Computed values

Calculations on the Zn-Zn pair (Zn_Cu–Zn_Cu) in cuprite cuprous oxide (net charge 0 e) with DFT (r2SCAN) (remark: such values missed their lab check, which had only other elements) yield an initial-state Cu 2p core-level shift (CLS) in binding energy vs. pristine bulk, mean over 4 atoms 2.6 Å from the defect centre of -0.14 eV, an initial-state Cu 2p core-level shift (CLS) in binding energy vs. pristine bulk, mean over 3 atoms 3.4 Å from the defect centre of -0.01 eV, an initial-state Cu 2p core-level shift ΔEB with respect to the perfect crystal for the atom at 3.5 Å from the defect centre of -0.01 eV and an initial-state Cu 2p core-level shift (CLS) in binding energy vs. pristine bulk, mean over 2 atoms 3.9 Å from the defect centre of 0.03 eV.